Simulation summary

r2SCAN run on Li₂MgRuO₄ (#10), neutral vacant O site (next to 3 Li, 1 Mg and 2 Ru), 32-atom cell finished: total spin magnetic moment of the cell = 8 Bohr magnetons, maximum site-projected spin moment = 1.357 Bohr magnetons
PBEsol run on Ba₂NiTe₄O₁₀Cl₂ (#2), neutral vacant O site (site 1 of 5), 38-atom cell finished: total spin magnetic moment of the cell = 4 Bohr magnetons, maximum site-projected spin moment = 1.495 Bohr magnetons
r²SCAN+rVV10 run on GaS (gallium monosulfide) (#166), Cr-on-S substitution, 7.14% Cr finished: total spin magnetic moment of the cell = 4 Bohr magnetons, maximum site-projected spin moment = 3.927 Bohr magnetons
r2SCAN run on HP-bismuth sesquioxide (#159), Ge-on-Bi substitution (3-fold site), 1 in 16 finished: total spin magnetic moment of the cell = 1 Bohr magnetons, maximum site-projected spin moment = 0.137 Bohr magnetons